When interstitial As (As<sub>i</sub>) in rhombohedral LiNbO<sub>3</sub> in R3c, #161 is calculated with r²SCAN (remark: the guest may have taken a host atom's site), the Bader charge of the As atom (defect charge +5) is 2.86 e and the Bader charge of the As atom (defect charge +3) is 1.84 e.
When As replacing F (AsF) in alpha-AlF<sub>3</sub> is calculated with r²SCAN, the Bader charge of the As atom (defect charge +4) is 2.14 e, the Bader charge of the As atom (defect charge +3) is 1.51 e, the Bader charge of the As atom (defect charge +2) is 0.73 e, the Bader charge of the As atom (defect charge +1) is 0.05 e, the Bader charge of the As atom (defect charge 0) is -0.65 e and the Bader charge of the As atom (defect charge -1) is -1.32 e.